DFT results

compound & symmetry & case & method & remark & result & lab value \\
\hline
Ba4Mn3HfO12 & R-3m & at 600 K & r2SCAN+U & - & κ_ph ∥ a 2.8 W/(m·K); lattice thermal conductivity along the b axis 2.8 W/(m·K); κ_L,c 3.0 W/(m·K) & - \\
Al2 Ga2 Ge1 O8 & C2/m, no. 12 & for T = 300 K & r²SCAN & - & κ_ph ∥ a 9.9 W/(m·K); lattice thermal conductivity along the b axis 25 W/(m·K); κ_L,c 14 W/(m·K) & - \\
Al2 Fe3 Si3 & P-1, no. 2 & for T = 600 K & r²SCAN & - & κ_ph ∥ a 5.3 W/(m·K); lattice thermal conductivity along the b axis 5.9 W/(m·K); κ_L,c 5.3 W/(m·K) & - \\
Ba3MnSn2O9 & P-3m1 & at 600 K & r2SCAN+U & - & phononic part of the thermal conductivity 3.5 W/(m·K); isotopically pure lattice thermal conductivity 3.5 W/(m·K); polycrystalline lattice thermal conductivity (100 nm grain size) 2.7 W/(m·K); lattice thermal diffusivity (D_lat) 1.2 mm²/s; C_V per unit volume 2.94 MJ/(m³ K); heat-capacity-weighted anharmonic phonon linewidth as a percentage of frequency 5.1 & - \\
Mg1 Te2 Zn1 & P3m1, no. 156 & for T = 300 K & r2SCAN+rVV10 & - & κ_ph ∥ a 9.2 W/(m·K); lattice thermal conductivity along the b axis 9.2 W/(m·K); κ_L,c 8.7 W/(m·K) & - \\
Cr1 O6 Sc1 Te1 & P-31c, no. 163 & for T = 600 K & r2SCAN+U & - & κ_ph ∥ a 7.2 W/(m·K); lattice thermal conductivity along the b axis 7.2 W/(m·K); κ_L,c 5.2 W/(m·K) & - \\
ilmenite-type ZnGeO3 & R-3 & at 300 K & r²SCAN & - & phononic part of the thermal conductivity 9.4 W/(m·K); isotopically pure lattice thermal conductivity 9.6 W/(m·K); polycrystalline lattice thermal conductivity (100 nm grain size) 6.0 W/(m·K); lattice thermal diffusivity (D_lat) 3.0 mm²/s; C_V per unit volume 3.10 MJ/(m³ K); heat-capacity-weighted anharmonic phonon linewidth as a percentage of frequency 1.8 & - \\
O8 Pt1 Rb1 S2 & P-1, no. 2 & for T = 600 K & r²SCAN & - & κ_ph ∥ a 1.5 W/(m·K); lattice thermal conductivity along the b axis 0.56 W/(m·K); κ_L,c 0.78 W/(m·K) & - \\
MgAl2O4 spinel & Fd-3m, no. 227 & for T = 300 K & r²SCAN & - & phononic part of the thermal conductivity 36 W/(m·K); isotopically pure lattice thermal conductivity 36 W/(m·K); polycrystalline lattice thermal conductivity (100 nm grain size) 19 W/(m·K); lattice thermal diffusivity (D_lat) 12 mm²/s; C_V per unit volume 2.89 MJ/(m³ K); heat-capacity-weighted anharmonic phonon linewidth as a percentage of frequency 0.77 & thermal conductivity = 0.15 W/(cm K) (spinel, single crystal, 298 K) \\
Nd2Be2SiO7 & P-421m & at 600 K & r²SCAN & - & phononic part of the thermal conductivity 4.4 W/(m·K); isotopically pure lattice thermal conductivity 4.4 W/(m·K); polycrystalline lattice thermal conductivity (100 nm grain size) 3.2 W/(m·K); lattice thermal diffusivity (D_lat) 1.4 mm²/s; C_V per unit volume 3.22 MJ/(m³ K); heat-capacity-weighted anharmonic phonon linewidth as a percentage of frequency 3.6 & - \\
B2 Fe1 O6 Sn1 & P-1, no. 2 & for T = 600 K & r2SCAN+U & - & κ_ph ∥ a 7.5 W/(m·K); lattice thermal conductivity along the b axis 7.1 W/(m·K); κ_L,c 5.2 W/(m·K) & - \\
beta-LaSc3(BO3)4 & R32 & at 300 K & r²SCAN & - & phononic part of the thermal conductivity 2.8 W/(m·K); isotopically pure lattice thermal conductivity 2.9 W/(m·K); polycrystalline lattice thermal conductivity (100 nm grain size) 2.7 W/(m·K); lattice thermal diffusivity (D_lat) 1.2 mm²/s; C_V per unit volume 2.38 MJ/(m³ K); heat-capacity-weighted anharmonic phonon linewidth as a percentage of frequency 2.6 & LaSc3(BO3)4 (monoclinic, C2/c): thermal conductivity = 3.2 W/(m K) (single crystal, 300 K, undoped) \\
Cs1 Lu1 O8 W2 & P2/c, no. 13 & for T = 600 K & r²SCAN & - & κ_ph ∥ a 0.53 W/(m·K); lattice thermal conductivity along the b axis 1.3 W/(m·K); κ_L,c 1.9 W/(m·K) & - \\
C54 TiSi2 & - & for T = 600 K & r²SCAN & metallic, and in good metals electrons carry most of the heat; by r2SCAN, their part is 66 W/(m K) at 300 K; the lattice part leaves out scattering by electrons, so may be too high & κ_ph ∥ a 13 W/(m·K); lattice thermal conductivity along the b axis 11 W/(m·K); κ_L,c 18 W/(m·K) & - \\
Y3AlO6 & R-3 & at 600 K & r²SCAN & - & phononic part of the thermal conductivity 4.6 W/(m·K); isotopically pure lattice thermal conductivity 4.6 W/(m·K); polycrystalline lattice thermal conductivity (100 nm grain size) 3.5 W/(m·K); lattice thermal diffusivity (D_lat) 1.6 mm²/s; C_V per unit volume 2.96 MJ/(m³ K); heat-capacity-weighted anharmonic phonon linewidth as a percentage of frequency 3.8 & - \\
Ba2Cu(PO4)2 & C2/m & at 300 K & r²SCAN & - & κ_ph ∥ a 3.1 W/(m·K); lattice thermal conductivity along the b axis 3.4 W/(m·K); κ_L,c 2.5 W/(m·K) & - \\
Ag2 Ca1 F8 & I422, no. 97 & for T = 300 K & r²SCAN & - & κ_ph ∥ a 1.4 W/(m·K); lattice thermal conductivity along the b axis 1.4 W/(m·K); κ_L,c 1.7 W/(m·K) & - \\
HgCdS2 & I-42d & at 300 K & r2SCAN+rVV10 & - & phononic part of the thermal conductivity 0.67 W/(m·K); isotopically pure lattice thermal conductivity 0.67 W/(m·K); polycrystalline lattice thermal conductivity (100 nm grain size) 0.60 W/(m·K); lattice thermal diffusivity (D_lat) 0.44 mm²/s; C_V per unit volume 1.53 MJ/(m³ K); heat-capacity-weighted anharmonic phonon linewidth as a percentage of frequency 5.6 & - \\
Be8 Na5 O11 Rb1 & P-1, no. 2 & for T = 300 K & r²SCAN & - & κ_ph ∥ a 1.9 W/(m·K); lattice thermal conductivity along the b axis 1.8 W/(m·K); κ_L,c 0.91 W/(m·K) & - \\
Ca1 O1 S1 Zn1 & P63mc, no. 186 & for T = 300 K & r²SCAN & - & phononic part of the thermal conductivity 7.1 W/(m·K); isotopically pure lattice thermal conductivity 7.2 W/(m·K); polycrystalline lattice thermal conductivity (100 nm grain size) 4.8 W/(m·K); lattice thermal diffusivity (D_lat) 3.4 mm²/s; C_V per unit volume 2.08 MJ/(m³ K); heat-capacity-weighted anharmonic phonon linewidth as a percentage of frequency 1.7 & - \\
Ca1 Mg2 N2 & P-3m1, no. 164 & for T = 300 K & r²SCAN & - & κ_ph ∥ a 16 W/(m·K); lattice thermal conductivity along the b axis 16 W/(m·K); κ_L,c 13 W/(m·K) & - \\
Sr4PtO6 & R-3c & at 600 K & r²SCAN & - & κ_ph ∥ a 1.9 W/(m·K); lattice thermal conductivity along the b axis 1.9 W/(m·K); κ_L,c 2.2 W/(m·K) & - \\
In1 Si1 Te1 & R-3m, no. 166 & for T = 300 K & r2SCAN+rVV10 & - & κ_ph ∥ a 22 W/(m·K); lattice thermal conductivity along the b axis 22 W/(m·K); κ_L,c 2.1 W/(m·K) & - \\
inverse spinel Mg2SnO4 & Imma, no. 74 & for T = 600 K & r²SCAN & - & κ_ph ∥ a 9.6 W/(m·K); lattice thermal conductivity along the b axis 13 W/(m·K); κ_L,c 9.3 W/(m·K) & - \\